compound & method & net spin moment [μ_B/atom] & expt. \\
\hline
cubic Heusler GaMnNi$_2$ & rev-vdW-DF2 & 1.0 & saturation moment per atom = 1.05 μB \\